Simulation summary

crystal; space group; theory; per-atom electron population of the occupied Sn(5p) states; Sn 5p-band center vs. EF (occupied states) [eV]; per-atom electron population of the occupied Si(3p) states; Si 3p-band center vs. EF (occupied states) [eV]
Y2Cu2SnSi; P-6m2, hexagonal; DFT-r2SCAN; 3.4; -2.60; 3.4; -2.69